{"compound": "cerium(IV) oxide", "space_group": "#225", "system": "fluorite-type structure, in shear on (001) along [110], other stresses relaxed", "method": "r2SCAN", "remark": "past the first instability in r2SCAN", "shortest Ce–O bond length at peak stress among bonds present in the unstrained crystal [Å]": 2.14, "longest Ce-O distance at maximum stress among pairs that are neighbours in the undeformed lattice [Å]": 2.77, "d_min(O–O) at peak stress (neighbor pairs of the unstrained lattice) [Å]": 2.74, "maximum O-O distance at maximum stress among pairs that are neighbors at zero strain [Å]": 3.05}